{"compound": "KLaTiO4", "space_group": "P4/nmm", "system": "-0.8% biaxial strain in the (001) plane", "method": "PBEsol", "strain energy Es [meV/atom]": 1.051, "avg. in-plane stress (+ = tension) [GPa]": -1.379}
{"compound": "SiGe", "space_group": "Imm2", "system": "-1.6% uniaxial strain along [100]", "method": "Tersoff (force field)", "volume per atom [Å^3/atom]": 21.1}
{"compound": "VFeGe", "space_group": "P-62m", "method": "PET-OMat-S (machine-learned potential)", "remark": "without LO-TO splitting", "ω_max(Γ) [cm^-1]": 319}
{"compound": "ordered Hg0.5Zn0.5I2", "system": "atomically thin sheet", "method": "PBE", "theoretical E_gap [eV]": 2.05}